First-principles data

Ga3PAs2 in P3m1, Te substituting for As (site 1 of 4), 1 in 12 | DFT (LDA) | unit cell dimension a: 3.971 Å | c lattice constant: 19.16 Å | ⟨d⟩ from the doped site to its 4 NNs: 2.655 Å | atomic volume change ΔΩ/Ω_0: 2.696 %